Formula; Symmetry; Case; Method; Remark; Result
baddeleyite (zirconia); -; copper substitutional on zirconium; hybrid DFT (HSE06); "less sure for a partly filled d or f shell; a charge may not be stable; the host's gap may be too narrow; this method missed its lab check"; "(2+/+) charge transition level above the VBM 0.72 eV; (2+/+) charge transition level below the CBM 4.55 eV"
gas-phase reaction TiCp2H2 → TiCp2H + H; -; -; a collision-limit estimate on ωB97M-V//PBE0-D3(BJ); not checked against measurements; "upper-limit estimate of log10(k∞ / s⁻¹) at T = 200 °C -6.9; upper-limit estimate of log10(k∞ / s⁻¹) at T = 300 °C -2.8; upper-limit estimate of log10(k∞ / s⁻¹) at T = 400 °C 0.1"
O–Rh pair (neutral atoms, isolated); -; lowest potential curve found, separated-atom asymptote set to zero; scalar-relativistic Hartree-Fock; not checked against measurements; "E_int at R = 0.15 Å 11756.6 eV; E_int at R = 0.2 Å 6871.0 eV; E_int at R = 0.25 Å 4281.4 eV; E_int at R = 0.3 Å 2787.6 eV; E_int at R = 0.35 Å 1896.3 eV; E_int at R = 0.4 Å 1343.0 eV"
methyl-functionalized amorphous SiO2 (model of SiOCH) with 2.8 Si-CH3/nm² and 1.4 OH/nm²; -; MoOCl4 adsorbed, A = 1.45 nm² per cell; transition-state theory on r²SCAN+rVV10; "not checked against measurements; one patch of a glass that a learned potential made; the slab may have a lower form"; "Arrhenius activation energy of molecular desorption at 250 °C 0.69 eV; log10 of the pre-exponential factor for molecular desorption in s⁻¹ at 250 °C 17.4; log10(k_des/s⁻¹) for molecular desorption at 150 °C 9.2; log10(k_des/s⁻¹) for molecular desorption at 250 °C 10.8; log10(k_des/s⁻¹) for molecular desorption at 350 °C 11.9; log10(k_des/s⁻¹) for molecular desorption at 450 °C 12.6"
amorphous In-Zn oxide (In:Zn = 1:1); -; "O atom (bonded to 3 In; to 4 In without the defect; 3.47 Å from the defect) at an O vacancy (charge 0; the missing O was bonded to 3 In and 1 Zn; nearest metals In at 2.0 Å, In at 2.4 Å, Zn at 2.6 Å, In at 2.8 Å and Zn at 3.4 Å)"; DFT (r2SCAN); "not checked against measurements; a learned potential made the glass; with the core hole its sign may differ"; "O 1s XPS binding energy shift (initial-state approximation) referenced to the mean of all O sites in the defect-free film 0.14 eV; initial-state ΔBE(O 1s) vs. the same atom without the defect -0.59 eV"
rocksalt-structured AlN with 8.33% of its cation sites taken by Mg and 8.33% by Si; -; σ = 0, single SQS configuration, Al40Mg4Si4N48; DFT (r2SCAN); not checked against measurements; a-axis length 4.045 Å
clean GaN(10-10) surface; -; "reaction C3H8(g) → CH(CH3)2* + H* (dissociative adsorption; CH(CH3)2 goes to the Ga atom and H to the N atom) at two bonded surface atoms (bare Ga and bare N), A = 1.32 nm² per surface cell"; r²SCAN+rVV10; -; "d_C-Ga (new bond, final state) 1.98 Å; d_H-N (new bond, final state) 1.02 Å"
gaseous SiMe3(StBu); -; name: (tert-butanethiolato)trimethylsilane; ωB97M-V//ωB97X-D3(BJ); -; "S 3p component of the MO emptied upon vertical ionization 85 %; C 2p component of the MO emptied upon vertical ionization 9 %; RMS radius of the vertically ionized orbital 1.7 Å"
the gas-phase ion-pair formation e⁻ + TaCl2(OEt) → TaCl(OEt)⁺ + Cl⁻ + e⁻; -; -; B2GP-PLYP-D3(BJ)//ωB97X-D3(BJ); "not checked against measurements; a ground state's spin is unsure"; 0 K thermochemical threshold energy 8.27 eV
clean W(110) surface; -; "reaction C6H6N* + NH3 → aniline + NH2* at a full inhibitor layer of aniline (bound by aniline → C6H6N* + ½ H2; 2.0 per nm²), cell footprint 1.48 nm², gas pressure set to 10 Pa"; transition-state theory on optB88-vdW//r²SCAN+rVV10; "r2SCAN+rVV10 missed its lab check on layers' densities and losses; a higher saddle may lie on the way; the reference surface relaxed to a lower form"; "base-10 logarithm of the per-site net rate in s⁻¹ at 150 °C, assuming no competing reactions -9.3; base-10 logarithm of the per-site net rate in s⁻¹ at 250 °C, assuming no competing reactions -6.1; base-10 logarithm of the per-site net rate in s⁻¹ at 350 °C, assuming no competing reactions -4.0; base-10 logarithm of the per-site net rate in s⁻¹ at 450 °C, assuming no competing reactions -2.5"
4H-SiC; P63mc; vacancy of C next to a vacancy of Si, on the hexagonal site of Si and the quasi-cubic site of C, net spin 2 μB at charge 0 and 1 μB at charge -1, in a metastable form at charge -1; DD-r²SCAN; "the spin is unsure; such values missed their lab check"; "structural relaxation energy of the q = 0 state from the atomic positions of the q = -1 state 0.34 eV; S (q = 0, from the q = -1 geometry) 5.9; accepting-mode phonon energy ħΩ for charge state 0, along the 0/-1 configuration coordinate 49 meV; structural relaxation energy of the q = -1 state from the atomic positions of the q = 0 state 0.37 eV; S (q = -1, from the q = 0 geometry) 5.7; accepting-mode phonon energy ħΩ for charge state -1, along the 0/-1 configuration coordinate 57 meV"
an isolated pair of neutral Kr and I atoms; -; lowest electronic state found, spin-unrestricted; scalar-relativistic r²SCAN; -; "⟨S**2⟩ at r = 0.3 Å 3.77; ⟨S**2⟩ at r = 0.35 Å 0.76; ⟨S**2⟩ at r = 0.4 Å 0.75; ⟨S**2⟩ at r = 0.45 Å 3.75; ⟨S**2⟩ at r = 0.5 Å 15.75; ⟨S**2⟩ at r = 0.6 Å 3.84"
the gas-phase dissociation In(EtCp)Me2 → In(EtCp)Me + CH3; -; -; r²SCAN-D4//ωB97X-D3(BJ); not checked against measurements; BDE at 0 K 2.24 eV
c-indium oxide; -; diffusion of the C_O-v_O complex, path: the lowest for long-range travel, charge 0; hybrid DFT (HSE06); "depends on the cell's size; a rival form or path lies close; not checked against measurements"; "migration volume (positive if pressure raises the barrier) 1.9 Å^3; biaxial strain sensitivity of the activation energy for migration, (001) plane, tension positive, signed minimum over orientations -195 meV/%; highest slope of migration energy vs. tensile biaxial strain in the (001) plane among hop orientations 100 meV/%; smallest signed change in migration barrier per unit tensile strain over all orientations, uniaxial stress along [110] -88 meV/%; largest (most positive) strain coefficient of the migration energy among orientations, under uniaxial tension along [110] 59 meV/%"
an adlayer of CH on Ru/Si-terminated CsCl-type RuSi(110); -; 0.97 nm² cell; optB88-vdW//rev-vdW-DF2; not checked against measurements; mean formation energy per adsorbate at 12.3 per nm², against CH4(g) and H2(g) 1.80 eV
orthorhombic Pca2_1 HfO2:Zr with Zr on 50% of cation sites and the dopants put into adjacent cation planes in turn, the planes normal to the polar phase's c axis; -; 0 GPa, relaxed Hf16Zr16O64 supercell, single domain, 1-axis on the long axis, 3-axis on the polarization vector as defined from cubic fluorite; DFT (PBEsol); not checked against measurements; "piezoelectric charge coefficient (d33) -2.3 pm/V; piezoelectric charge coefficient (d31) -2.4 pm/V; piezoelectric charge coefficient (d32) -2.4 pm/V; piezoelectric charge coefficient (d15) -2.7 pm/V; piezoelectric charge coefficient (d24) 8.5 pm/V; d33,f with in-plane substrate clamping, along c -3.81 pm/V"